When Rh migration by the vacancy mechanism in HfC in Fm-3m (on C's site, paired with a vacancy of C, rich limits set by the pure elements or spontaneous vacancies, ignoring other compounds) is calculated with optB86b-vdW on r2SCAN geometries (remark: the same calculation in r2SCAN missed its lab check; diffusion in real samples may be far faster), the diffusion activation energy at the equilibrium vacancy concentration under Hf-rich conditions is 2.87 eV and the diffusion activation energy at the equilibrium vacancy concentration under C-rich conditions is 4.28 eV. When vacancy-assisted molybdenum migration in nickel disilicide in Fm3̄m (Ni-site species + V_Ni pair, chemical-potential range cut off by elemental precipitation or spontaneous vacancies, stability against other compounds not imposed) is calculated with r2SCAN (remark: this method missed its lab check; an upper bound; diffusion in real samples may be far faster), the diffusion activation energy at the equilibrium vacancy concentration under Ni-rich conditions is 5.11 eV and the diffusion activation energy at the equilibrium vacancy concentration under Si-rich conditions is 4.77 eV. We ran optB86b-vdW on r2SCAN geometries on Rh migration by the vacancy mechanism in OsAl in Pm-3m (on Al's site, paired with a vacancy of Al, rich limits set by the pure elements or spontaneous vacancies, ignoring other compounds) (remark: the same calculation in r2SCAN missed its lab check; a lower, disordered structure isn't counted; an upper bound; diffusion in real samples may be far faster) and found that its diffusion activation energy at the equilibrium vacancy concentration under Os-rich conditions is 5.62 eV and its diffusion activation energy at the equilibrium vacancy concentration under Al-rich conditions is 6.36 eV. When vacancy-assisted yttrium migration in niobium in Im3̄m (replacing niobium, with a niobium-site vacancy as its partner) is calculated with PBEsol on r2SCAN geometries (remark: the same calculation in r2SCAN missed its lab check on differences between solutes), the diffusion activation energy at the equilibrium vacancy concentration is 2.85 eV and the diffusion activation energy at constant vacancy concentration is -0.01 eV. When vacancy-mediated aluminum self-diffusion in aluminum in Fm3̄m (matrix self-diffusion) is calculated with r2SCAN, the diffusion activation energy at the equilibrium vacancy concentration is 1.51 eV. We ran optB86b-vdW on r2SCAN geometries on vacancy-assisted silver migration in divanadium nitride in P3̄1m (at a V lattice site with a paired V vacancy, rich limits bounded by the pure elements or by spontaneously forming vacancies, no competing compounds included) (remark: the same calculation in r2SCAN missed its lab check; diffusion in real samples may be far faster) and found that its diffusion activation energy at the equilibrium vacancy concentration under V-rich conditions is 5.06 eV and its diffusion activation energy at the equilibrium vacancy concentration under N-rich conditions is 3.42 eV. We ran optB86b-vdW on r2SCAN geometries on vacancy-assisted lanthanum migration in Al₃Ni₂ in P3̄m1 (Al-site species + V_Al pair, chemical-potential range cut off by elemental precipitation or spontaneous vacancies, stability against other compounds not imposed) (remark: the same calculation in r2SCAN missed its lab check; diffusion in real samples may be far faster) and found that its diffusion activation energy at the equilibrium vacancy concentration under Ni-rich conditions is 1.67 eV and its diffusion activation energy at the equilibrium vacancy concentration under Al-rich conditions is 2.70 eV. We ran r2SCAN on vacancy-assisted germanium migration in iridium oxide in P4₂/mnm (Ir-site species + V_Ir pair, chemical-potential range cut off by elemental precipitation or spontaneous vacancies, stability against other compounds not imposed) (remark: this method missed its lab check; diffusion in real samples may be far faster) and found that its diffusion activation energy at the equilibrium vacancy concentration under Ir-rich conditions is 8.77 eV and its diffusion activation energy at the equilibrium vacancy concentration under O-rich conditions is 5.91 eV. When vacancy-assisted zirconium migration in niobium trialuminide in I4/mmm (Al-site species + V_Al pair, chemical-potential range cut off by elemental precipitation or spontaneous vacancies, stability against other compounds not imposed) is calculated with RPBE on r2SCAN geometries (remark: the same calculation in r2SCAN missed its lab check; diffusion in real samples may be far faster), the diffusion activation energy at the equilibrium vacancy concentration under Nb-rich conditions is 2.63 eV and the diffusion activation energy at the equilibrium vacancy concentration under Al-rich conditions is 3.19 eV. We ran PBEsol on r2SCAN geometries on vacancy-assisted copper migration in rhodium aluminide in Pm3̄m (Al-site species + V_Al pair, chemical-potential range cut off by elemental precipitation or spontaneous vacancies, stability against other compounds not imposed) (remark: the same calculation in r2SCAN missed its lab check; diffusion in real samples may be far faster) and found that its diffusion activation energy at the equilibrium vacancy concentration under Rh-rich conditions is 2.57 eV and its diffusion activation energy at the equilibrium vacancy concentration under Al-rich conditions is 4.51 eV. We ran r2SCAN on vacancy-assisted lithium migration in titanium diboride in P6/mmm (Ti-site species + V_Ti pair, chemical-potential range cut off by elemental precipitation or spontaneous vacancies, stability against other compounds not imposed) (remark: this method missed its lab check; may not be converged with the cell's size; diffusion in real samples may be far faster) and found that its diffusion activation energy at the equilibrium vacancy concentration under Ti-rich conditions is 10.62 eV and its diffusion activation energy at the equilibrium vacancy concentration under B-rich conditions is 7.26 eV. We ran RPBE on r2SCAN geometries on vacancy-assisted ruthenium migration in AlMo₃ in Pm3̄n (Mo-site species + V_Mo pair, chemical-potential range cut off by elemental precipitation or spontaneous vacancies, stability against other compounds not imposed) (remark: the same calculation in r2SCAN missed its lab check; an upper bound; diffusion in real samples may be far faster) and found that its diffusion activation energy at the equilibrium vacancy concentration under Mo-rich conditions is 5.86 eV and its diffusion activation energy at the equilibrium vacancy concentration under Al-rich conditions is 5.55 eV. When vacancy-assisted osmium migration in tantalum hemicarbide in P3̄m1 (Ta-site species + V_Ta pair, chemical-potential range cut off by elemental precipitation or spontaneous vacancies, stability against other compounds not imposed) is calculated with PBEsol on r2SCAN geometries (remark: the same calculation in r2SCAN missed its lab check; diffusion in real samples may be far faster), the diffusion activation energy at the equilibrium vacancy concentration under Ta-rich conditions is 8.56 eV and the diffusion activation energy at the equilibrium vacancy concentration under C-rich conditions is 7.56 eV. We ran PBEsol on r2SCAN geometries on vacancy-assisted hafnium migration in molybdenum monocarbide in P6̄m2 (Mo-site species + V_Mo pair, chemical-potential range cut off by elemental precipitation or spontaneous vacancies, stability against other compounds not imposed) (remark: the same calculation in r2SCAN missed its lab check; diffusion in real samples may be far faster) and found that its diffusion activation energy at the equilibrium vacancy concentration under Mo-rich conditions is 9.02 eV and its diffusion activation energy at the equilibrium vacancy concentration under C-rich conditions is 8.57 eV. We ran PBEsol on r2SCAN geometries on vacancy-assisted iridium migration in osmium in P6₃/mmc (replacing osmium, with an osmium-site vacancy as its partner) (remark: the same calculation in r2SCAN missed its lab check on differences between solutes) and found that its diffusion activation energy at the equilibrium vacancy concentration is 6.58 eV and its diffusion activation energy at constant vacancy concentration is 3.11 eV. We ran RPBE on r2SCAN geometries on vacancy-assisted cadmium migration in purple plague in Fm3̄m (Al-site species + V_Al pair, chemical-potential range cut off by elemental precipitation or spontaneous vacancies, stability against other compounds not imposed) (remark: the same calculation in r2SCAN missed its lab check; diffusion in real samples may be far faster) and found that its diffusion activation energy at the equilibrium vacancy concentration under Au-rich conditions is 1.67 eV and its diffusion activation energy at the equilibrium vacancy concentration under Al-rich conditions is 2.30 eV. We ran r2SCAN on vacancy-assisted tungsten migration in Al₃Ru₂ in I4/mmm (Al-site species + V_Al pair, chemical-potential range cut off by elemental precipitation or spontaneous vacancies, stability against other compounds not imposed) (remark: this method missed its lab check; diffusion in real samples may be far faster) and found that its diffusion activation energy at the equilibrium vacancy concentration under Ru-rich conditions is 3.50 eV and its diffusion activation energy at the equilibrium vacancy concentration under Al-rich conditions is 4.77 eV. When vacancy-assisted silicon migration in hafnium diboride in P6/mmm (Hf-site species + V_Hf pair, chemical-potential range cut off by elemental precipitation or spontaneous vacancies, stability against other compounds not imposed) is calculated with RPBE on r2SCAN geometries (remark: the same calculation in r2SCAN missed its lab check; may not be converged with the cell's size; diffusion in real samples may be far faster), the diffusion activation energy at the equilibrium vacancy concentration under Hf-rich conditions is 7.91 eV and the diffusion activation energy at the equilibrium vacancy concentration under B-rich conditions is 4.98 eV. When vacancy-assisted molybdenum migration in gold in Fm3̄m (replacing gold, with a gold-site vacancy as its partner) is calculated with r2SCAN (remark: this method missed its lab check on differences between solutes), the diffusion activation energy at the equilibrium vacancy concentration is 1.55 eV and the diffusion activation energy at constant vacancy concentration is 1.11 eV. We ran PBEsol on r2SCAN geometries on vacancy-assisted potassium migration in tantalum nitride in P6̄2m (Ta-site species + V_Ta pair, chemical-potential range cut off by elemental precipitation or spontaneous vacancies, stability against other compounds not imposed) (remark: the same calculation in r2SCAN missed its lab check; may not be converged with the cell's size; diffusion in real samples may be far faster) and found that its diffusion activation energy at the equilibrium vacancy concentration under Ta-rich conditions is 7.43 eV and its diffusion activation energy at the equilibrium vacancy concentration under N-rich conditions is 4.74 eV. When Ir migration by the vacancy mechanism in TiC in Fm-3m (on C's site, paired with a vacancy of C, rich limits set by the pure elements or spontaneous vacancies, ignoring other compounds) is calculated with PBEsol on r2SCAN geometries (remark: the same calculation in r2SCAN missed its lab check; diffusion in real samples may be far faster), the diffusion activation energy at the equilibrium vacancy concentration under Ti-rich conditions is 1.90 eV and the diffusion activation energy at the equilibrium vacancy concentration under C-rich conditions is 2.57 eV. When vacancy-assisted bismuth migration in hafnium nitride in Fm3̄m (Hf-site species + V_Hf pair, chemical-potential range cut off by elemental precipitation or spontaneous vacancies, stability against other compounds not imposed) is calculated with r2SCAN (remark: this method missed its lab check; diffusion in real samples may be far faster), the diffusion activation energy at the equilibrium vacancy concentration under Hf-rich conditions is 4.90 eV and the diffusion activation energy at the equilibrium vacancy concentration under N-rich conditions is 4.02 eV. We ran RPBE on r2SCAN geometries on vacancy-assisted manganese migration in titanium disilicide in Cmcm (on the Ti site, paired with a V_Ti, axes a < c < b, rich limits from the pure elements or spontaneous vacancy formation, competing phases ignored) (remark: the same calculation in r2SCAN missed its lab check; an upper bound; diffusion in real samples may be far faster) and found that its diffusion activation energy at the equilibrium vacancy concentration under Ti-rich conditions is 6.55 eV and its diffusion activation energy at the equilibrium vacancy concentration under Si-rich conditions is 5.17 eV. When vacancy-assisted sodium migration in niobium disilicide in P6₂22 (Si-site species + V_Si pair, chemical-potential range cut off by elemental precipitation or spontaneous vacancies, stability against other compounds not imposed) is calculated with r2SCAN (remark: this method missed its lab check; diffusion in real samples may be far faster), the diffusion activation energy at the equilibrium vacancy concentration under Nb-rich conditions is 2.39 eV and the diffusion activation energy at the equilibrium vacancy concentration under Si-rich conditions is 3.19 eV.